## Ti$_3$In [#139]
r2SCAN results
a-axis lattice constant: 4.052 Å
c lattice constant: 8.771 Å
density: 5.961 g/cm3
average nearest-neighbor distance ⟨d$_{NN}$⟩: 2.865 Å

## ScZrCo$_2$ [#65]
r2SCAN results
a-axis lattice constant: 4.495 Å
b-axis lattice constant: 4.494 Å
density: 6.554 g/cm3
average nearest-neighbor distance ⟨d$_{NN}$⟩: 2.743 Å
mean nearest-neighbour (NN) distance of zirconium for a coordination number of 8: 2.731 Å